Q: What does rev-vdW-DF2 give for Pt substituting for Cu in CuC2N3 (Cmcm) (1 in 6) (remark: doubtful: the moment doesn't fit the electron count, so bands are partly filled on this k-mesh)?
A: The computed largest spacing between adjacent energy levels near the Fermi level is 1.389 eV and the computed ε(lowest unoccupied) − ε(highest occupied) is 0.000 eV.